Computed values

The (010) surface of Fe7Ni5 [Cmmm] was studied in DFT (r2SCAN), where its E$_{vac}$ − E$_{F}$ equals 4.4 eV.
Within r2SCAN+rVV10, orthorhombic antimony sulfobromide [Pnma, orthorhombic] is found to have a magnetization M of 0.0 μB/atom.
Ag2ZnSiTe4 [I-4] was studied in r2SCAN+rVV10, where its theoretical density equals 5.78 g cm⁻³, its energy relative to competing phases equals 0 meV atom⁻¹ and its cohesive energy of the solid equals 3.03 eV atom⁻¹.
hexagonal calcium chloride hydroxide [P6$_{3}$mc, hexagonal] was studied in r2SCAN+rVV10, where its formation energy equals -2.4 eV atom⁻¹.
rhombohedral B6 Hf1 O18 Sr7 [R$\bar{3}$, rhombohedral] (no spin) was studied in DFT (r2SCAN), where its formation energy equals -3.1 eV atom⁻¹.
TiFe5 [P-3m1] was studied in DFT (r2SCAN), where its magnetization M equals 1.8 μB/atom.
Within DFT (r2SCAN), SrIn2O4 [Pnma] is found to have a K$_{0}$ of 147 GPa.
Within r2SCAN+rVV10, orthorhombic Na1 S3 Tl1 [Cmc2$_{1}$, orthorhombic] is found to have a formation energy of -0.5 eV atom⁻¹.